CdSnSb₂ (space group P2₁/c, monoclinic) by r2SCAN+rVV10 => cell volume per atom 32 Å3/atom
Zr3Co5Ni16 (space group P-43m) by r2SCAN => cell volume per atom 12 Å3/atom
Sc₃MgFeCo (space group R3m, rhombohedral), no spin by r2SCAN => cell volume per atom 18 Å3/atom
NaSrRuSiO₆ (space group F4̄3m, cubic) by HSE06 => cell volume per atom 10 Å3/atom
LiY (space group P3̄m1, trigonal) by r2SCAN => cell volume per atom 29 Å3/atom
TiNb₅C₄ (space group C2/m, monoclinic) by r2SCAN => cell volume per atom 13 Å3/atom
HfSn3 (space group Cmmm) by r2SCAN => cell volume per atom 26 Å3/atom
Ba3Sc2P4 (space group I41/acd) by r2SCAN => cell volume per atom 31 Å3/atom
ErYO2(SeO4) (space group C2/c) by r2SCAN+rVV10 => cell volume per atom 12 Å3/atom
BC8N (space group Cc) by r2SCAN => cell volume per atom 9 Å3/atom
Sc₂WO₅ (space group Pnnm, orthorhombic) by r2SCAN => cell volume per atom 13 Å3/atom
Ag2BiGeO5 (space group P21/c) by r2SCAN+rVV10 => cell volume per atom 14 Å3/atom